Crystal; System; Functional; Remark; Result
the reaction Ta(N(CH3)2)3(NH)* → Ta(N(CH3)2)3N* + H* on N-terminated ε-TaN(10-11); -; harmonic transition-state theory on optB88-vdW//rev-vdW-DF2; the same calculation in rev-vdW-DF2 missed its lab check on barriers; "log10(kf/s⁻¹) at 200 °C -0.1; log10(kf/s⁻¹) at 300 °C 2.2; log10(kf/s⁻¹) at 400 °C 3.8; log₁₀(k_−1/s⁻¹), reverse step, per site with θ = 1 for each reacting adsorbate, T = 300 °C -6.6"
Ga,Nb-codoped polar orthorhombic HfO2 (Pca2₁) with 12.5% Ga and 12.5% Nb on the cation sites; stress-free, one quasi-random Hf24Ga4Nb4O64 cell, single domain, axis 1 the long one and 3 along the polarization as counted from fluorite; DFT (LDA); not checked against measurements; "C44 78 GPa; C55 76 GPa; C66 114 GPa"
Si(001)/SiO2/HfO2 stack; "O atom (bonded to 2 Si at 1.59 to 1.67 Å with an angle of 139°; 3.5 Å from the defect's centre; 0.8 Å into the amorphous SiO2 from the Si/SiO2 interface at the channel's lower face) at a Si dangling bond (backed by three Si) (charge -1; 0.4 Å into the Si from the Si/SiO2 interface at the channel's lower face) in a stack"; HSE06 ΔSCF; "atoms' shifts narrowly missed their lab check; one small model of the interface"; O 1s core-level shift (CLS) referenced to the mean binding energy within the a-SiO2 on the channel's upper side in the absence of the defect -1.24 eV
amorphous phase of In-Ga-Zn-O with 1:1:4 cation stoichiometry; "O atom (bonded to 1 Ga and 3 Zn; 2.49 Å from the defect) at an O vacancy holding two H (charge +2; as one H on metal and a hydroxyl; the missing O was bonded to 4 Zn; nearest metals Zn at 2.0 Å, Zn at 2.3 Å, Zn at 2.3 Å, Zn at 2.3 Å and Zn at 3.5 Å)"; DFT-r2SCAN; "not checked against measurements; a learned potential made the glass; without the cell's charged background, about 0.2 eV higher per unit of positive charge; with the core hole its sign may differ"; "ΔEB(O 1s, initial state) with respect to the pristine-film O average -0.15 eV; O 1s binding energy shift in the initial-state approximation, relative to the same atom without the defect -0.22 eV"
m-hafnium(IV) oxide; W replacing Hf, net spin 1 μB at charge +1 and 2 μB at charge 0; DD-r2SCAN + one-dimensional multiphonon theory with HSE06 coupling; "other routes probably dominate; such values missed their lab check badly, and real capture can be far faster"; σn(T = 300 K) for direct multiphonon capture of an electron at a defect of charge +1 4.4e-21 cm²
the gas-phase dissociation TiF3(NH3)⁺ → TiF3 + NH3⁺; -; ωB97M-V//ωB97X-D3(BJ); not checked against measurements; fragmentation energy at 0 K 3.83 eV
amorphous phase of In-Ga-Zn-O with 2:2:1 cation stoichiometry; O atom (neighbours Ga at 1.86 Å (which has 4 O), Zn at 2.01 Å (4 O), In at 2.11 Å (6 O)), defect-free, quenched sample 2, 1 eV broadening, energy scale calibrated to ZnO's measured peak; r2SCAN with a full core hole; "not checked against measurements; a learned potential made the glass"; "X-ray absorption cross-section σ at O K-edge peak 1 of 3 1.00 Mb; O K-edge absorption cross section at the 2nd of 3 peaks 0.90 Mb; O K-edge absorption cross section at the 3rd of 3 peaks 0.74 Mb"
Ti substituting for Ir at the Σ5 (310)[001] symmetric tilt grain boundary in CsCl-type IrAl; one solute atom per 0.85 nm²; DFT-PBEsol; not checked against measurements; lowest segregation energy, referenced to a substitutional site in bulk IrAl (negative values favour segregation) -1.42 eV